[r2SCAN] rhombohedral Ga3TlF12 (R-3m): bulk modulus = 54 GPa
[r2SCAN] X1-La2SiO5: bulk modulus = 101 GPa
[r2SCAN] tetragonal Zn9Pd9Si2 (I4mm): bulk modulus = 148 GPa
[r2SCAN+rVV10] monoclinic SnPbBaTeSe2 (Cm): bulk modulus = 37 GPa